{"formula": "(101)-oriented α-cristobalite SiO2 with a single-silanol surface concentration of 4.9 × 10¹⁴ cm⁻²", "case": "surface O atom (bonded to Si, and to Hf of the adsorbate; 0.3 Å below the adsorbate-free surface's top heavy atom) beside the adsorbed product of the step O-HfCl3* + tBuOH → O-HfCl2(OtBu)* + HCl (earlier: HfCl4 binds at O-H and loses Cl as HCl), at a coverage of 0.61/nm²", "xc": "r2SCAN ΔSCF on r2SCAN+rVV10 geometries", "remark": "its lab check passed, but had no case like this; the product may have lower forms", "O 1s XPS peak position on a binding-energy scale zeroed at the adsorbate-free surface's vacuum level and calibrated with one measured line [eV]": 537.12, "ΔEB(O 1s) relative to the substrate line [eV]": -0.86, "initial-state contribution to the O 1s core-level shift relative to the substrate peak [eV]": -0.21, "screening component of the substrate-referenced oxygen 1s binding-energy shift [eV]": -0.65}